- Ta2PdAl3 in P6_3/mmc: PET-OMAD-S (machine-learned potential) volume 15 Å3/atom
- Mg3Se2Te in Cc, (010) facet, d_slab = 6.5 Å: HSE EA 3.0 eV
- ScPdNi4 in F-43m: optPBE-vdW enthalpy of formation -0.4 eV/atom
- YPtAs in P6_3/mmc: r²SCAN density of states N(E) averaged over approximately EF ± 0.4 eV 0.250 states/eV per atom
- Sc3SbSe2 in C2/c: r²SCAN density of states N(E) averaged over approximately EF ± 0.4 eV 0.554 states/eV per atom
- Mg2Pt in I4/mcm, Tl_Mg, 1/16 substitution: r²SCAN density of states N(E) averaged over approximately EF ± 0.4 eV 0.303 states/eV per atom
- L21 YAg2In, (110) facet, d_slab = 4.9 Å: r²SCAN+rVV10 work function Φ 3.8 eV
- CaAl2Se4, (100) film, ~7 Å thick, indexed on the ordered crystal's axes, outermost Se replaced by Te: HSE EA 3.1 eV
- ordered InP0.75As0.25 in P3m1, (11-20) facet, d_slab = 6.3 Å: GGA-PBEsol EA 4.3 eV
- HfBi3 in Cmcm: GGA-PBEsol volume 27 Å3/atom
- Mg2SeI2 in P-3m1, sheet, 2 layers thick: HSE06+D3 theoretical bandgap 3.5 eV
- ScPtAl in Pnma, (001) facet, d_slab = 15.0 Å: SevenNet-l3i5 (machine-learned potential) E_surf 1.2 J m-2
- bcc Au, (311) facet, d_slab = 12.2 Å: SevenNet-0 (machine-learned potential) E_surf 0.6 J m-2 [measured: Au (Fm-3m): mean surface energy 1.39 J/m² (at the melting point)]
- WCrFe in Imma, Nb_W, 1/12 substitution: GGA-PBEsol ΔE_sub -0.2 eV
- ordered Zr0.5Ti0.5O2 in P-42_1m, (100) facet, d_slab = 9.4 Å: rigid-ion Morse (force field) E_surf 2.1 J m-2
- BaSiF6 in R-3m, (11-20) facet, d_slab = 14.4 Å: GGA-PBEsol E_surf 0.3 J m-2